Calculated properties

Task: estimate the rev-vdW-DF2//r2SCAN+rVV10 result for pyridine adsorbed on hydroxylated β-Ga2O3(010), with 5.8 terminal OH and 5.8 bridging OH per nm² (associative (non-dissociative) adsorption at 0.73 nm⁻²) (remark: not checked against measurements).
Answer: energy of adsorption, negative when adsorption is favorable -1.16 eV

Q: What does ωB97M-V//ωB97X-D3(BJ) give for the gas-phase dissociation RuCp(allyl)(CO)⁻ (rearranged) → RuCp(CO) + allyl⁻ (remark: not checked against measurements; the ion is at best metastable)?
A: The dissociation energy at 0 K is 2.98 eV.

Q: What does r2SCAN give for a Si-for-Al substitution neighboring a Si-for-Al substitution in 2H-aluminum nitride (ground-state configuration in each charge state) (remark: the pair may not be bound; not checked against measurements)?
A: The charge-state +2 relaxation volume, Fermi level pinned to the valence band edge is -5.8 Å^3, the relaxation volume at charge +2, Fermi level at the bottom of the conduction band is 7.7 Å^3, the change in formation energy per unit tensile biaxial strain in the (001) plane for charge state +2 with the Fermi level at the valence band maximum is 323 meV/%, the lowest slope of formation energy vs. tensile strain among defect orientations, uniaxial stress along [100], charge +2, Fermi level at the valence band maximum is 115 meV/% and the upper limit over orientations of the formation energy vs. tensile strain slope, uniaxial stress along [100], charge +2, Fermi energy at the valence band edge is 116 meV/%.

Q: What does ωB97M-V//ωB97X-D3(BJ) give for the gas-phase dissociation WF5Cl → WF5 + Cl (remark: not checked against measurements)?
A: The bond dissociation energy (BDE) at 0 K is 3.11 eV.

Task: estimate the r2SCAN+rVV10 result for a shorted capacitor of wurtzite ZnO (0001) between Nb-ended NbN(111) electrodes (8 cation planes thick, rock-salt NbN strained to fit the film, single domain) (remark: not checked against measurements; an interface reacted).
Answer: out-of-plane lattice strain in the center of the film relative to bulk under the same in-plane strain 0.3 %

Q: What does r2SCAN+rVV10 give for GaCl3 on Ru(0001) with every fcc hollow filled by H (associative (non-dissociative) adsorption at 0.99 nm⁻²)?
A: The net Bader charge of the adsorbate is -0.25 e and the work function change upon adsorption is 1.29 eV.

Q: What does ωB97M-V//ωB97X-D3(BJ) give for the gas-phase dissociative ionization e⁻ + BCl(NMe2) → B(NMe2)⁺ + Cl + 2 e⁻ (remark: not checked against measurements)?
A: The 0 K thermochemical limit for the reaction is 12.07 eV.

Q: What does ωB97M-V/SMD//B3LYP-D4 with no outer waters give for the aqueous conversion of [MnF3(H2O)3]⁻ (distorted octahedral, sextet) to [MnF3(H2O)2]⁻ (trigonal bipyramidal, sextet) (equation balanced using liquid H2O) (remark: not checked against measurements)?
A: The ΔG° at 25 °C is -14.1 kJ mol⁻¹.